Simulation summary

Formula & Functional & Result \\
\hline
Pnma SrHfO3(101) on P42/nmc HfO2(001) & r2SCAN+rVV10 with HSE06 band edges & valence band discontinuity ΔE$_{v}$ (positive if higher in SrHfO$_{3}$) 1.36 eV; conduction band discontinuity ΔE$_{c}$ (positive if higher in SrHfO$_{3}$) 0.797 eV \\
RbCl(100)/PbTe(100) heterojunction, coincidence cell 2 & r2SCAN+rVV10 with HSE06 band edges & valence band discontinuity ΔE$_{v}$ (positive if higher in RbCl) -2.72 eV; conduction band discontinuity ΔE$_{c}$ (positive if higher in RbCl) 3.18 eV \\